Computed values

CaSnV2O8 (space group C2/m); r2SCAN meta-GGA; vibrational Helmholtz energy A_vib at 50 K: 74 meV atom⁻¹; vibrational Helmholtz energy A_vib at 100 K: 73 meV atom⁻¹; vibrational Helmholtz energy A_vib at 200 K: 63 meV atom⁻¹; vibrational Helmholtz energy A_vib at 298 K: 47 meV atom⁻¹; vibrational Helmholtz energy A_vib at 600 K: -37 meV atom⁻¹; vibrational Helmholtz energy A_vib at 1000 K: -203 meV atom⁻¹
YPd2O4 (space group I41/a); r2SCAN meta-GGA; vibrational Helmholtz energy A_vib at 50 K: 64 meV atom⁻¹; vibrational Helmholtz energy A_vib at 100 K: 63 meV atom⁻¹; vibrational Helmholtz energy A_vib at 200 K: 54 meV atom⁻¹; vibrational Helmholtz energy A_vib at 298 K: 37 meV atom⁻¹; vibrational Helmholtz energy A_vib at 600 K: -50 meV atom⁻¹; vibrational Helmholtz energy A_vib at 1000 K: -221 meV atom⁻¹
MnP2O8 (space group C2/c); r2SCAN+U; vibrational Helmholtz energy A_vib at 50 K: 98 meV atom⁻¹; vibrational Helmholtz energy A_vib at 100 K: 97 meV atom⁻¹; vibrational Helmholtz energy A_vib at 200 K: 91 meV atom⁻¹; vibrational Helmholtz energy A_vib at 298 K: 80 meV atom⁻¹; vibrational Helmholtz energy A_vib at 600 K: 14 meV atom⁻¹; vibrational Helmholtz energy A_vib at 1000 K: -123 meV atom⁻¹
orthorhombic GeS (space group Pnma); r2SCAN+rVV10; vibrational Helmholtz energy A_vib at 50 K: 33 meV atom⁻¹; vibrational Helmholtz energy A_vib at 100 K: 29 meV atom⁻¹; vibrational Helmholtz energy A_vib at 200 K: 11 meV atom⁻¹; vibrational Helmholtz energy A_vib at 298 K: -19 meV atom⁻¹; vibrational Helmholtz energy A_vib at 600 K: -150 meV atom⁻¹; vibrational Helmholtz energy A_vib at 1000 K: -384 meV atom⁻¹
KUO3 (space group Pm-3m); r2SCAN+U; vibrational Helmholtz energy A_vib at 50 K: 45 meV atom⁻¹; vibrational Helmholtz energy A_vib at 100 K: 42 meV atom⁻¹; vibrational Helmholtz energy A_vib at 200 K: 28 meV atom⁻¹; vibrational Helmholtz energy A_vib at 298 K: 4 meV atom⁻¹; vibrational Helmholtz energy A_vib at 600 K: -111 meV atom⁻¹; vibrational Helmholtz energy A_vib at 1000 K: -320 meV atom⁻¹
Zr2NiAs2 (space group P63/mmc); r2SCAN meta-GGA; vibrational Helmholtz energy A_vib at 50 K: 33 meV atom⁻¹; vibrational Helmholtz energy A_vib at 100 K: 30 meV atom⁻¹; vibrational Helmholtz energy A_vib at 200 K: 13 meV atom⁻¹; vibrational Helmholtz energy A_vib at 298 K: -15 meV atom⁻¹; vibrational Helmholtz energy A_vib at 600 K: -144 meV atom⁻¹; vibrational Helmholtz energy A_vib at 1000 K: -373 meV atom⁻¹
HgCdSe2 (space group P-4m2); r2SCAN+rVV10; vibrational Helmholtz energy A_vib at 50 K: 18 meV atom⁻¹; vibrational Helmholtz energy A_vib at 100 K: 9 meV atom⁻¹; vibrational Helmholtz energy A_vib at 200 K: -23 meV atom⁻¹; vibrational Helmholtz energy A_vib at 298 K: -66 meV atom⁻¹; vibrational Helmholtz energy A_vib at 600 K: -244 meV atom⁻¹; vibrational Helmholtz energy A_vib at 1000 K: -539 meV atom⁻¹
CrSbSe3 (space group Pnma); r2SCAN+rVV10; vibrational Helmholtz energy A_vib at 50 K: 28 meV atom⁻¹; vibrational Helmholtz energy A_vib at 100 K: 23 meV atom⁻¹; vibrational Helmholtz energy A_vib at 200 K: 2 meV atom⁻¹; vibrational Helmholtz energy A_vib at 298 K: -31 meV atom⁻¹; vibrational Helmholtz energy A_vib at 600 K: -174 meV atom⁻¹; vibrational Helmholtz energy A_vib at 1000 K: -423 meV atom⁻¹
Li2UO4 (space group Pnma); r2SCAN meta-GGA; vibrational Helmholtz energy A_vib at 50 K: 64 meV atom⁻¹; vibrational Helmholtz energy A_vib at 100 K: 62 meV atom⁻¹; vibrational Helmholtz energy A_vib at 200 K: 53 meV atom⁻¹; vibrational Helmholtz energy A_vib at 298 K: 36 meV atom⁻¹; vibrational Helmholtz energy A_vib at 600 K: -52 meV atom⁻¹; vibrational Helmholtz energy A_vib at 1000 K: -224 meV atom⁻¹
C8H8Br2 (space group P21/c); r2SCAN+rVV10; vibrational Helmholtz energy A_vib at 50 K: 205 meV atom⁻¹; vibrational Helmholtz energy A_vib at 100 K: 203 meV atom⁻¹; vibrational Helmholtz energy A_vib at 200 K: 196 meV atom⁻¹; vibrational Helmholtz energy A_vib at 298 K: 185 meV atom⁻¹; vibrational Helmholtz energy A_vib at 600 K: 132 meV atom⁻¹; vibrational Helmholtz energy A_vib at 1000 K: 23 meV atom⁻¹
BaHf(PO4)2 (space group P-3); r2SCAN meta-GGA; vibrational Helmholtz energy A_vib at 50 K: 85 meV atom⁻¹; vibrational Helmholtz energy A_vib at 100 K: 83 meV atom⁻¹; vibrational Helmholtz energy A_vib at 200 K: 72 meV atom⁻¹; vibrational Helmholtz energy A_vib at 298 K: 54 meV atom⁻¹; vibrational Helmholtz energy A_vib at 600 K: -32 meV atom⁻¹; vibrational Helmholtz energy A_vib at 1000 K: -198 meV atom⁻¹
Sr2LaCoMnO7 (space group Cm); r2SCAN+U; vibrational Helmholtz energy A_vib at 50 K: 53 meV atom⁻¹; vibrational Helmholtz energy A_vib at 100 K: 51 meV atom⁻¹; vibrational Helmholtz energy A_vib at 200 K: 40 meV atom⁻¹; vibrational Helmholtz energy A_vib at 298 K: 21 meV atom⁻¹; vibrational Helmholtz energy A_vib at 600 K: -78 meV atom⁻¹; vibrational Helmholtz energy A_vib at 1000 K: -265 meV atom⁻¹
AgNO3 (space group R3c); r2SCAN meta-GGA; vibrational Helmholtz energy A_vib at 50 K: 87 meV atom⁻¹; vibrational Helmholtz energy A_vib at 100 K: 82 meV atom⁻¹; vibrational Helmholtz energy A_vib at 200 K: 66 meV atom⁻¹; vibrational Helmholtz energy A_vib at 298 K: 41 meV atom⁻¹; vibrational Helmholtz energy A_vib at 600 K: -64 meV atom⁻¹; vibrational Helmholtz energy A_vib at 1000 K: -256 meV atom⁻¹
BaSeO4 (space group P21/c); r2SCAN meta-GGA; vibrational Helmholtz energy A_vib at 50 K: 66 meV atom⁻¹; vibrational Helmholtz energy A_vib at 100 K: 63 meV atom⁻¹; vibrational Helmholtz energy A_vib at 200 K: 48 meV atom⁻¹; vibrational Helmholtz energy A_vib at 298 K: 26 meV atom⁻¹; vibrational Helmholtz energy A_vib at 600 K: -77 meV atom⁻¹; vibrational Helmholtz energy A_vib at 1000 K: -269 meV atom⁻¹
TlBa2(OH)7 (space group C2/c); r2SCAN meta-GGA; vibrational Helmholtz energy A_vib at 50 K: 152 meV atom⁻¹; vibrational Helmholtz energy A_vib at 100 K: 150 meV atom⁻¹; vibrational Helmholtz energy A_vib at 200 K: 139 meV atom⁻¹; vibrational Helmholtz energy A_vib at 298 K: 121 meV atom⁻¹; vibrational Helmholtz energy A_vib at 600 K: 38 meV atom⁻¹; vibrational Helmholtz energy A_vib at 1000 K: -120 meV atom⁻¹
cubic GaV4S8; r2SCAN meta-GGA; vibrational Helmholtz energy A_vib at 50 K: 47 meV atom⁻¹; vibrational Helmholtz energy A_vib at 100 K: 45 meV atom⁻¹; vibrational Helmholtz energy A_vib at 200 K: 34 meV atom⁻¹; vibrational Helmholtz energy A_vib at 298 K: 14 meV atom⁻¹; vibrational Helmholtz energy A_vib at 600 K: -89 meV atom⁻¹; vibrational Helmholtz energy A_vib at 1000 K: -284 meV atom⁻¹
beta-Li2BeSiO4; r2SCAN meta-GGA; vibrational Helmholtz energy A_vib at 50 K: 98 meV atom⁻¹; vibrational Helmholtz energy A_vib at 100 K: 98 meV atom⁻¹; vibrational Helmholtz energy A_vib at 200 K: 94 meV atom⁻¹; vibrational Helmholtz energy A_vib at 298 K: 86 meV atom⁻¹; vibrational Helmholtz energy A_vib at 600 K: 30 meV atom⁻¹; vibrational Helmholtz energy A_vib at 1000 K: -95 meV atom⁻¹
SrPt2 (space group Fd-3m); r2SCAN meta-GGA; vibrational Helmholtz energy A_vib at 50 K: 20 meV atom⁻¹; vibrational Helmholtz energy A_vib at 100 K: 13 meV atom⁻¹; vibrational Helmholtz energy A_vib at 200 K: -13 meV atom⁻¹; vibrational Helmholtz energy A_vib at 298 K: -52 meV atom⁻¹; vibrational Helmholtz energy A_vib at 600 K: -215 meV atom⁻¹; vibrational Helmholtz energy A_vib at 1000 K: -491 meV atom⁻¹
Ba3(BO3)P (space group P63/mmc); r2SCAN meta-GGA; vibrational Helmholtz energy A_vib at 50 K: 60 meV atom⁻¹; vibrational Helmholtz energy A_vib at 100 K: 56 meV atom⁻¹; vibrational Helmholtz energy A_vib at 200 K: 38 meV atom⁻¹; vibrational Helmholtz energy A_vib at 298 K: 12 meV atom⁻¹; vibrational Helmholtz energy A_vib at 600 K: -106 meV atom⁻¹; vibrational Helmholtz energy A_vib at 1000 K: -318 meV atom⁻¹
BiAuO2 (space group P21/m); r2SCAN+rVV10; vibrational Helmholtz energy A_vib at 50 K: 45 meV atom⁻¹; vibrational Helmholtz energy A_vib at 100 K: 41 meV atom⁻¹; vibrational Helmholtz energy A_vib at 200 K: 23 meV atom⁻¹; vibrational Helmholtz energy A_vib at 298 K: -5 meV atom⁻¹; vibrational Helmholtz energy A_vib at 600 K: -129 meV atom⁻¹; vibrational Helmholtz energy A_vib at 1000 K: -350 meV atom⁻¹
alpha-Ba2ZrF8; r2SCAN meta-GGA; vibrational Helmholtz energy A_vib at 50 K: 45 meV atom⁻¹; vibrational Helmholtz energy A_vib at 100 K: 42 meV atom⁻¹; vibrational Helmholtz energy A_vib at 200 K: 28 meV atom⁻¹; vibrational Helmholtz energy A_vib at 298 K: 4 meV atom⁻¹; vibrational Helmholtz energy A_vib at 600 K: -109 meV atom⁻¹; vibrational Helmholtz energy A_vib at 1000 K: -318 meV atom⁻¹
CrSiF6·4H2O (space group P21/c); r2SCAN+U+rVV10; vibrational Helmholtz energy A_vib at 50 K: 168 meV atom⁻¹; vibrational Helmholtz energy A_vib at 100 K: 167 meV atom⁻¹; vibrational Helmholtz energy A_vib at 200 K: 160 meV atom⁻¹; vibrational Helmholtz energy A_vib at 298 K: 147 meV atom⁻¹; vibrational Helmholtz energy A_vib at 600 K: 80 meV atom⁻¹; vibrational Helmholtz energy A_vib at 1000 K: -53 meV atom⁻¹
PtCrSnO6 (space group P42nm); r2SCAN meta-GGA; vibrational Helmholtz energy A_vib at 50 K: 75 meV atom⁻¹; vibrational Helmholtz energy A_vib at 100 K: 74 meV atom⁻¹; vibrational Helmholtz energy A_vib at 200 K: 67 meV atom⁻¹; vibrational Helmholtz energy A_vib at 298 K: 54 meV atom⁻¹; vibrational Helmholtz energy A_vib at 600 K: -21 meV atom⁻¹; vibrational Helmholtz energy A_vib at 1000 K: -176 meV atom⁻¹
La2CoAlO6 (space group R-3); r2SCAN+U; vibrational Helmholtz energy A_vib at 50 K: 67 meV atom⁻¹; vibrational Helmholtz energy A_vib at 100 K: 65 meV atom⁻¹; vibrational Helmholtz energy A_vib at 200 K: 57 meV atom⁻¹; vibrational Helmholtz energy A_vib at 298 K: 41 meV atom⁻¹; vibrational Helmholtz energy A_vib at 600 K: -43 meV atom⁻¹; vibrational Helmholtz energy A_vib at 1000 K: -210 meV atom⁻¹